H2Se adsorbed on Ru(0001), with a quarter layer of O in hcp hollows (2×2), coverage 0.99 per nm², reacted: split into SeH (on Ru) and H (on Ru), 1 Se-H bond opened; r²SCAN+rVV10 (remark: not checked against measurements; other products may be lower); reactive adsorption energy from the gas (negative if exothermic): -2.10 eV
Au [Fm-3m], r2SCAN structure; PBEsol + Boltzmann transport with a constant mean free path (remark: the same calculation in r2SCAN missed its lab check); ordinary Hall coefficient R0 in the weak-field limit at 295 K (negative for electron-like carriers): -0.657 ×10⁻¹⁰ m³/C